First-principles data

compound & symmetry & functional & result \\
\hline
TcC3O3Cl & I-43m & r²SCAN+rVV10 & mean atoms-in-molecules (AIM) charge on Tc 1.20 e; mean atoms-in-molecules (AIM) charge on C 0.98 e; mean atoms-in-molecules (AIM) charge on O -1.18 e; mean atoms-in-molecules (AIM) charge on Cl -0.61 e \\
Zn3(AsO4)2·4H2O & P-1 & r²SCAN & mean atoms-in-molecules (AIM) charge on Zn 1.40 e; mean atoms-in-molecules (AIM) charge on H 0.64 e; mean atoms-in-molecules (AIM) charge on As 2.83 e; mean atoms-in-molecules (AIM) charge on O -1.25 e \\
Y6Rh2S & P21/c & r²SCAN & mean atoms-in-molecules (AIM) charge on Y 1.23 e; mean atoms-in-molecules (AIM) charge on Rh -2.83 e; mean atoms-in-molecules (AIM) charge on S -1.69 e \\
Zr3Ti2Ni3 & P63/mcm & r²SCAN & mean atoms-in-molecules (AIM) charge on Zr 1.13 e; mean atoms-in-molecules (AIM) charge on Ti 1.03 e; mean atoms-in-molecules (AIM) charge on Ni -1.82 e \\
Mn3O2(BO3) & P2/m & r²SCAN+U & mean atoms-in-molecules (AIM) charge on Mn 1.64 e; mean atoms-in-molecules (AIM) charge on B 2.41 e; mean atoms-in-molecules (AIM) charge on O -1.46 e \\
SrY3Al8 & R3m & r²SCAN & mean atoms-in-molecules (AIM) charge on Sr 1.14 e; mean atoms-in-molecules (AIM) charge on Y 1.40 e; mean atoms-in-molecules (AIM) charge on Al -0.67 e \\
PbCd2Ni6Te3O18 & P63/m & r²SCAN+U & mean atoms-in-molecules (AIM) charge on Pb 1.50 e; mean atoms-in-molecules (AIM) charge on Cd 1.40 e; mean atoms-in-molecules (AIM) charge on Ni 1.33 e; mean atoms-in-molecules (AIM) charge on Te 3.37 e; mean atoms-in-molecules (AIM) charge on O -1.25 e \\
HfTi3As2 & I4mm & r²SCAN & mean atoms-in-molecules (AIM) charge on Hf 1.28 e; mean atoms-in-molecules (AIM) charge on Ti 0.87 e; mean atoms-in-molecules (AIM) charge on As -1.95 e \\
Co4Ni8Pt & C2/m & r²SCAN & mean atoms-in-molecules (AIM) charge on Co 0.23 e; mean atoms-in-molecules (AIM) charge on Ni -0.02 e; mean atoms-in-molecules (AIM) charge on Pt -0.75 e \\
iron orthotantalate & Pna21 & r²SCAN+U & mean atoms-in-molecules (AIM) charge on Fe 1.97 e; mean atoms-in-molecules (AIM) charge on Ta 3.04 e; mean atoms-in-molecules (AIM) charge on O -1.25 e \\
Cu3SiO4 & I-42m & r²SCAN & mean atoms-in-molecules (AIM) charge on Cu 0.87 e; mean atoms-in-molecules (AIM) charge on Si 3.30 e; mean atoms-in-molecules (AIM) charge on O -1.48 e \\
La2Mn2Co15 & R-3m & r²SCAN & mean atoms-in-molecules (AIM) charge on La 1.39 e; mean atoms-in-molecules (AIM) charge on Mn 0.51 e; mean atoms-in-molecules (AIM) charge on Co -0.25 e \\
La8PdPt5 & I-4 & r²SCAN & mean atoms-in-molecules (AIM) charge on La 1.38 e; mean atoms-in-molecules (AIM) charge on Pd -1.58 e; mean atoms-in-molecules (AIM) charge on Pt -1.89 e \\
Ac2MgVO6 & R-3 & r²SCAN+U & mean atoms-in-molecules (AIM) charge on Mg 1.75 e; mean atoms-in-molecules (AIM) charge on Ac 2.27 e; mean atoms-in-molecules (AIM) charge on V 2.20 e; mean atoms-in-molecules (AIM) charge on O -1.42 e \\
In4SnS7 & Pc & r²SCAN+rVV10 & mean atoms-in-molecules (AIM) charge on In 1.32 e; mean atoms-in-molecules (AIM) charge on Sn 1.06 e; mean atoms-in-molecules (AIM) charge on S -0.90 e \\
Sr3InAlSi2 & Imm2 & r²SCAN & mean atoms-in-molecules (AIM) charge on Sr 1.34 e; mean atoms-in-molecules (AIM) charge on In -0.92 e; mean atoms-in-molecules (AIM) charge on Al 0.74 e; mean atoms-in-molecules (AIM) charge on Si -1.92 e \\